| Crystal | System | Theory | Remark | Electronic energy of the quartet relative to the doublet [eV] |
|---|---|---|---|---|
| gaseous Ta(NH2)2 | name: diamidotantalum | B2GP-PLYP-D3(BJ)//ωB97X-D3(BJ) | - | 0.32 |
| gaseous TiMeF⁻ | doublet, anion of: fluoro(methyl)titanium | r2SCAN-D4//ωB97X-D3(BJ) | - | 0.11 |
| gaseous RuF2(NH2) | name: amidodifluororuthenium | PBE0-D3(BJ)//ωB97X-D3(BJ) | a ground state's spin is unsure | -0.02 |
| gaseous Ir(OAc)⁻ | doublet, rearranged, anion of: (acetato)iridium | PBE0-D3(BJ)//ωB97X-D3(BJ) | a ground state's spin is unsure | 0.02 |
| gaseous W(O)Me2⁻ | doublet, anion of: dimethyloxotungsten | r2SCAN-D4//ωB97X-D3(BJ) | - | 0.34 |
| gaseous RuCl2(NH2) | name: amidodichlororuthenium | ωB97M-V//ωB97X-D3(BJ) | - | 0.18 |
| gaseous RuO⁺ | doublet, cation of: ruthenium monoxide | PBE0-D3(BJ)//ωB97X-D3(BJ) | a ground state's spin is unsure | -0.22 |
| gaseous NiH(dmap)⁺ | doublet, cation of: (1-dimethylamino-2-propoxo)hydridonickel | r2SCAN-D4//ωB97X-D3(BJ) | - | 0.58 |
| gaseous OsOCl | name: chlorooxoosmium | r2SCAN-D4//ωB97X-D3(BJ) | - | 0.30 |
| gaseous TaCl2(NMe2)⁻ | doublet, anion of: dichloro(dimethylamido)tantalum | PBE0-D3(BJ)//ωB97X-D3(BJ) | a ground state's spin is unsure | -0.09 |
| gaseous OsS2⁻ | doublet, anion of: osmium disulfide | B2GP-PLYP-D3(BJ)//ωB97X-D3(BJ) | - | 0.45 |
| gaseous NiCl2(SMe2)⁺ | doublet, cation of: dichloro(dimethyl sulfide)nickel | r2SCAN-D4//ωB97X-D3(BJ) | a ground state's spin is unsure | 0.69 |
| gaseous RhMe⁺ | doublet, cation of: methylrhodium | r2SCAN-D4//ωB97X-D3(BJ) | - | 0.07 |
| gaseous RhH2Cl⁺ | doublet, rearranged, cation of: chlorodihydridorhodium | PBE0-D3(BJ)//ωB97X-D3(BJ) | a ground state's spin is unsure | 0.03 |
| gaseous MoOCl(OtBu)⁻ | doublet, anion of: (tert-butoxo)chlorooxomolybdenum | r2SCAN-D4//ωB97X-D3(BJ) | - | 0.18 |
| gaseous Rh(OMe)⁻ | doublet, anion of: methoxorhodium | r2SCAN-D4//ωB97X-D3(BJ) | a ground state's spin is unsure | 0.01 |